DFT results

rutile GeO₂ (P42/mnm) doped with Ta on 4.17% of the Ge sites (1.5×10²¹ cm⁻³), periodic array of neutral dopants, at the undoped r2SCAN lattice, no spin-orbit coupling by HSE06 on r²SCAN geometries (remark: not checked against measurements) → theoretical Ta d in-gap level position (majority spin, mean) relative to the valence band maximum 3.48 eV, theoretical Ed,min − EV for the majority-spin Ta d level in the gap 3.48 eV, theoretical E_top(Ta d, majority spin, in gap) − E_VBM 3.48 eV, occupancy of the majority-spin in-gap Ta d level 100 %, Ta weight of the majority-spin Ta d level in the band gap 77 %